First-principles data

triclinic C10H12As2 (No. 2) by DFT-LDA (remark: doubtful) => mean electron effective mass 3.39 m_e
cubic NaBaHgBi (No. 216), biaxially strained by +0.5% in the (111) plane by LMBJ => mean electron effective mass 0.22 m_e
rhombohedral Ag2SnCl6 (No. 148), biaxially strained by -2% in the (0001) plane by mTASK => mean electron effective mass 1.23 m_e
rhombohedral Na2ZnMnCl6 (No. 146), in the Na2CdMnCl6 lattice by GGA-PBEsol (remark: doubtful) => mean electron effective mass 1.19 m_e
monoclinic Y2C3N6 (No. 12) by vdW-DF => mean electron effective mass 0.81 m_e
C3H5N3O8 (Cmc21), at 2 GPa by HSE06+D3(BJ) (remark: doubtful) => mean electron effective mass 5.82 m_e
NaBiAg2Cl6 (R3), at 6 GPa by HSE => mean electron effective mass 1.00 m_e
cubic Pb4Al6O12Te (No. 217) by GGA-PBEsol => mean electron effective mass 0.77 m_e
PbMoO4 (I41/amd), on the lattice of BaMoO4 by r2SCAN+rVV10 => mean electron effective mass 0.93 m_e
monoclinic PbGe2Si3N8 (No. 6) by r²SCAN => mean electron effective mass 0.45 m_e
triclinic CH3N3O2S (No. 2) by rVV10 => mean electron effective mass 4.61 m_e
cubic BeHg3S4 (No. 215) by TPSS => mean electron effective mass 0.09 m_e
monoclinic La2Zr2O7 (No. 12) by r²SCAN => mean electron effective mass 0.54 m_e
cubic TaNiGa (No. 216) by rSCAN => mean electron effective mass 0.34 m_e
orthorhombic ordered Ba0.5Sr0.5ZrO3 (No. 44), +2% strain along the [100] axis, no transverse cell relaxation by rSCAN => mean electron effective mass 0.69 m_e
C14H8S2 (P21/c) by PBEsol+D3(BJ) (remark: doubtful) => mean electron effective mass 2.38 m_e
NiNa2Mn2O6 (R3), on the lattice of NiAg2Mn2O6 by GGA-PBEsol (remark: doubtful) => mean electron effective mass 2.87 m_e
RbCaH3 (Pm-3m), +1.6% biaxial strain in the (001) plane by PBEsol+D3(BJ) (remark: doubtful) => mean electron effective mass 0.46 m_e
orthorhombic C2N2Te3 (No. 62), +3.6% (100) biaxial strain, out-of-plane dimension fixed by rev-vdW-DF2 => mean electron effective mass 0.66 m_e
Al5B2P2As5 (R3m), +3% biaxial strain in the (0001) plane, other dimensions held by SCAN => mean electron effective mass 0.27 m_e
rhombohedral LiLuS2 (No. 166), -4.5% (0001) biaxial strain, out-of-plane dimension fixed by DFT-LDA => mean electron effective mass 0.33 m_e
rhombohedral Ca6W2N6O (No. 148), at p = 6 GPa by AM05 => mean electron effective mass 1.29 m_e
orthorhombic Li2SiSe2S (No. 36) by vdW-DF2 => mean electron effective mass 0.71 m_e
orthorhombic KAsSn2O6 (No. 38), at p = 6 GPa by TPSS => mean electron effective mass 0.41 m_e